DFT results

Task: estimate the r²SCAN result for VMoPd4 (P4/mmm).
Answer: resistivity times mean free path along worst axis 28.4 ×10⁻¹⁶ Ω m²

Q: What does r²SCAN give for rhombohedral CN₄Ti₅ (R3̄m)?
A: The resistivity times mean free path along worst axis is 8.88 ×10⁻¹⁶ Ω m².